{"compound": "zinc-blende GaP", "space_group": "F-43m", "system": "vacancy of Ga next to interstitial H, charge -1, spin 1/2, about Cs symmetry, nucleus: P with 4 Ga at 2.36 to 2.38 Å, 3.8 Å from the atom with the most spin", "method": "DD-PBE0 on HSE06 geometries", "remark": "the isotropic part lacks core polarization", "isotropic hfcc a(³¹P) [MHz]": 29.0, "³¹P dipolar HFC A_dip (A∥ = A_iso + 2A_dip) [MHz]": 16.1}